Q: What does HSE06+D3 give for CuSbSCl2 (Cmc2_1, no. 36)?
A: The net magnetization is 0.00 μ_B/atom.

Q: What does r2SCAN+rVV10 give for Zr5BSb3 (P6_3/mcm, no. 193)?
A: The net magnetization is 0.00 μ_B/atom.

Q: What does r2SCAN+U give for LiVPO3F4 (P1, no. 1) (remark: the magnetic order is undecided)?
A: The net magnetization is 0.10 μ_B/atom.

Task: estimate the rev-vdW-DF2 result for Te2Br (I4/mmm, no. 139).
Answer: net magnetization 0.00 μ_B/atom

Q: What does r2SCAN+rVV10 give for Ta4C3O2 (R-3m, no. 166)?
A: The net magnetization is 0.00 μ_B/atom.

Q: What does r2SCAN give for LuNbOs2 (P4/mmm, no. 123)?
A: The net magnetization is 0.00 μ_B/atom.

Q: What does r2SCAN+U give for Cs3Co2F9 (P1, no. 1) (remark: the magnetic order is undecided)?
A: The net magnetization is 0.57 μ_B/atom.

Task: estimate the r2SCAN result for anhydrous copper nitroprusside (CuFeON(CN)5).
Answer: net magnetization 0.00 μ_B/atom

Q: What does r2SCAN+D4 give for C2H2NCl2 (C2/m, no. 12)?
A: The net magnetization is 0.00 μ_B/atom.

Q: What does r2SCAN give for SrBe2Sb2 (P-3m1, no. 164)?
A: The net magnetization is 0.00 μ_B/atom.

Task: estimate the PBE result for RbMgSb (P4/nmm, no. 129).
Answer: net magnetization 0.00 μ_B/atom

Q: What does r2SCANh give for Li2SrMgP2 (P-3m1)?
A: The net magnetization is 0.00 μ_B/atom.

Q: What does r2SCAN+D4 give for NbO2 (Immm, no. 71)?
A: The net magnetization is 0.00 μ_B/atom.

Q: What does r2SCAN+rVV10 give for YMoI4Br2 (C2, no. 5) (remark: the magnetic order is undecided)?
A: The net magnetization is 0.38 μ_B/atom.

Task: estimate the r2SCAN result for Mn4NiZnB4 (Pmm2, no. 25).
Answer: net magnetization 1.04 μ_B/atom

Q: What does r2SCAN+rVV10 give for AlICl6 (P21)?
A: The net magnetization is 0.00 μ_B/atom.

Task: estimate the PBE result for Na2ZrF6 (P-31m, no. 162).
Answer: net magnetization 0.00 μ_B/atom

Task: estimate the PBEsol result for Cs2LiAlF6 (R-3m, no. 166).
Answer: net magnetization 0.00 μ_B/atom

Q: What does r2SCAN+U give for Ca2FeO4 (P2_1/c, no. 14)?
A: The net magnetization is 0.00 μ_B/atom.

Task: estimate the r2SCAN+U result for FeTiO(PO4) (C2/c, no. 15).
Answer: net magnetization 0.00 μ_B/atom

Q: What does r2SCAN give for thortveitite-type In2Ge2O7?
A: The net magnetization is 0.00 μ_B/atom.

Task: estimate the r2SCAN+rVV10 result for ThSbSe (P4/nmm, no. 129).
Answer: net magnetization 0.00 μ_B/atom

Q: What does r2SCAN give for Mn3Co4Ge (Im-3m, no. 229)?
A: The net magnetization is 1.63 μ_B/atom.

Q: What does r2SCAN+rVV10 give for Ba2LuInSe5 (Cmc21)?
A: The net magnetization is 0.00 μ_B/atom.

Task: estimate the r2SCAN+rVV10 result for AgPbSeF (Cmme).
Answer: net magnetization 0.00 μ_B/atom

Task: estimate the r2SCAN result for Y2BiGaO6 (Cmc21).
Answer: net magnetization 0.00 μ_B/atom

Q: What does r2SCAN give for Zr2Mn3Co3Ir2 (R-3m, no. 166)?
A: The net magnetization is 1.46 μ_B/atom.

Task: estimate the PBE result for GeAs2O4F2 (P-1, no. 2).
Answer: net magnetization 0.00 μ_B/atom

Task: estimate the r2SCAN+U result for LiCo3Ge2O8 (R-3m, no. 166).
Answer: net magnetization 0.00 μ_B/atom

Task: estimate the r2SCAN+rVV10 result for Cs2Si2S5 (C2, no. 5).
Answer: net magnetization 0.00 μ_B/atom

Task: estimate the r2SCANh result for Sr2AlSbO6 (Fm-3m).
Answer: net magnetization 0.00 μ_B/atom

Q: What does r2SCAN+U give for RbFeTe2O8 (C2/m, no. 12)?
A: The net magnetization is 0.00 μ_B/atom.